Computed values

Q: What does LAK on r2SCAN geometries give for an O atom (bonded to 2 In, 1 Ga and 1 Zn; 3.99 Å from the defect) at an O vacancy holding one H (charge +1; as H on metal; the missing O was bonded to 2 Ga and 1 Zn; nearest metals Zn at 2.2 Å, Ga at 2.2 Å, Ga at 2.4 Å, Zn at 2.8 Å and Ga at 3.2 Å) in amorphous form of InGaZnO4 (remark: such values missed their lab check; a learned potential made the glass)?
A: The ¹⁷O C_Q is 2.39 MHz.